Computed values

formula; space group; system; functional; remark; result; experimental value
SiSe2; I-42d, #122; (110) surface, thickness t = 8.0 Å; GGA-PBE; -; electron affinity (EA) 4.30 eV; -
ordered FeGe0.5Si0.5; P21, #4; -; DFT-LDA; -; net magnetization 0.50 Bohr magnetons per atom; FeGe0.5Si0.5 (alloy, cubic FeSi type, P213): saturation moment per atom = 0.1 μB (polycrystal, 5 K, spontaneous moment, SQUID magnetometry)
VCr2Se2Te4; C2/m; sheet, 1 layer; DFT-LDA; doubtful: it includes the strain energy of another functional's geometry; heat of formation -0.03 eV per atom; -
hcp Ge; -; (0001) surface, thickness t = 12.5 Å; DFT-LDA; -; E_surf 0.66 J/m^2; Ge (Fd-3m): surface energy = 1.06 J/m² ({111} implied)